Formula & Symmetry & Functional & Remark & Highest zone-center phonon frequency [cm⁻¹] \\
\hline
Li4Ge3Te6 & C2 & r2SCAN+rVV10 & without LO-TO splitting & 289 \\
TaO2(ClO2) & P21 & r2SCAN+rVV10 & without LO-TO splitting & 946 \\
Lu$_{3}$(BO$_{3}$)(CO$_{3}$)$_{3}$ & R$\bar{3}$c & DFT (r2SCAN) & without LO-TO splitting & 1619 \\
Rb4WRe2O12 & P-3m1 & DFT (r2SCAN) & without LO-TO splitting & 1009 \\
NaAgAs$_{2}$Te$_{4}$ & C2/m & r2SCAN+rVV10 & without LO-TO splitting & 194 \\
SD-Li$_{2}$PO$_{2}$N & - & DFT (r2SCAN) & without LO-TO splitting & 1108 \\
La$_{4}$Bi$_{2}$S$_{9}$ & Pnma & r2SCAN+rVV10 & without LO-TO splitting & 324 \\
ordered In$_{0.5}$Al$_{0.5}$Te & Pmn2$_{1}$ & r2SCAN+rVV10 & without LO-TO splitting & 332 \\
Tl4Br3Cl & P4/mmm & r2SCAN+rVV10 & without LO-TO splitting & 154 \\
RuSi2 & Cmce & DFT (r2SCAN) & without LO-TO splitting & 475 \\
lithium calcium germanate & I$\bar{4}$2m & DFT (r2SCAN) & without LO-TO splitting & 732 \\
RbGe$_{3}$As$_{3}$ & Pnma & r2SCAN+rVV10 & without LO-TO splitting & 295 \\
uranyl sulfate & P3$_{1}$ & DFT (r2SCAN) & without LO-TO splitting & 1234 \\
potassium germanium iodide & Pnma & r2SCAN+rVV10 & without LO-TO splitting & 173 \\
mercuric sulfate & Pmn2$_{1}$ & r2SCAN+D4 & without LO-TO splitting & 1134 \\
Rb$_{3}$Au$_{3}$As$_{2}$ & R$\bar{3}$m & r2SCAN+rVV10 & without LO-TO splitting & 223 \\